*Hf(NH3)Br3 → *Hf(NH3)Br2 + *Br on the Hf/N-terminated HfN(100) facet was studied in rev-vdW-DF2, where its Hf-Br separation at the saddle point for the dissociating bond equals 3.45 Å, its magnitude of the imaginary vibrational wavenumber at the saddle point, slab kept rigid equals 41 1/cm, its q_ads(TS), net Bader charge equals -0.80 e and its ZPE(TS) − ZPE(reactant state) equals 0.00 eV.